Simulation summary

With r²SCAN, we obtain for interstitial Na near the interface of HfO2/SiO2 on Si(001) (model 2) (2.8 Å into the amorphous SiO2 from interface 3, the second interface of SiO2 with HfO2, bonded to 2 O at charge +1) (remark: one site in one model; shallow levels aren't counted) a most stable charge state over the full Si bandgap of 1 e.
Calculations on N on O's site near the interface of SiO2 on Si(001) (a-SiO$_2$ side, 5.5 Å from interface 2, site with 2 Si nearest neighbors) with TASK (remark: one site in one model; shallow levels aren't counted) yield a most stable charge state over the full Si bandgap of -1 e.
Calculations on interstitial O near the HfO$_2$/Si(001) interface (6.5 Å into the amorphous HfO2 from interface 1, the upper (001) face of Si against HfO2, bonded to 3 Hf + 1 O at charge 0, bonded to 3 Hf at charge -2) with TASK (remark: one site in one model; shallow levels aren't counted; includes a wider rearrangement of the stack; its depth differs with its charge) yield a most stable charge state over the full Si bandgap of -2 e.
Calculations on Si on Hf's site near the interface of Hf0.5Zr0.5O2/SiO2 on Si(001) (0.8 Å into the amorphous SiO2 from interface 2, the first interface of SiO2 with Hf0.5Zr0.5O2, at a site bonded to 5 O) with HSE (remark: one site in one model; shallow levels aren't counted; includes a wider rearrangement of the stack) yield a most stable charge state over the full Si bandgap of 0.00 e.